DFT results

Q: What does r2SCAN give for the O$_4$TaTi (0 0 1) surface (P2/c, #13) (5.0 Å film)?
A: The electron affinity (EA) is 4.1 eV.

Q: What does HSE06 give for La substituting for Y in YTaN2 (Pnma) (1 in 8)?
A: The energy of substitution is 1.2 eV.